DFT results

rev-vdW-DF2//r²SCAN+rVV10 run on silylated a-SiO₂ (OSiMe3: 2.1 nm⁻², OH: 2.1 nm⁻²), etch step (*O)3Si(OH) + HF(g) + NH3(g) → (*O)2SiF(OH) + *OH + NH3(g) (HF breaking the Si-O back bond, with NH3 as the proton's relay), Si site, reactant r(Si-O) = 1.60, 1.61, 1.62, 1.65 Å, rupture of the 1.61 Å bond, A_cell = 1.45 nm² (remark: r2SCAN+rVV10 missed its lab check on barriers; a lower path may exist; a proton is already shared or passed in the adsorbed state; one patch of a glass that a learned potential made; one site of one small amorphous model) finished: activation barrier relative to the adsorbed reactants = 1.64 eV
HSE06-D3(BJ)//r²SCAN+rVV10 run on β-Si₃N₄(0001) terminated with 6.0 NH₂ and 6.0 NH groups per nm², reaction N-H* + N-Ti(OiPr)3* → (N)2Ti(OiPr)2* + iPrOH (later ligand exchange; following N-H* + Ti(OiPr)4 → N-Ti(OiPr)3* + iPrOH; the grafted Ti is bonded to one NH of the surface), 1.50 nm² supercell (remark: r2SCAN+rVV10 missed its lab check on barriers; may be largely strain) finished: activation energy = 1.16 eV, Ea,rev (from adsorbed products) = 0.27 eV, overall Ea (max. rise from any state to a later state, incl. desorption) = 1.51 eV
HSE06-D3(BJ)//r²SCAN+rVV10 run on Ge(110) surface with each topmost Ge atom bonded to one H atom, etch step (*Ge)(*GeH)2Ge(CH3) + H2O(g) → (*Ge)(*GeH)Ge(CH3)(OH) + *GeH2 (H2O breaking the Ge-Ge chain bond), 1.36 nm² surface cell (remark: r2SCAN+rVV10 missed its lab check on barriers; a higher saddle may lie on the way; the saddle covers only part of the step) finished: activation barrier relative to the adsorbed reactants = 2.50 eV, energy of the transition state with respect to the infinitely separated reactants = 2.32 eV, reverse activation energy = 0.78 eV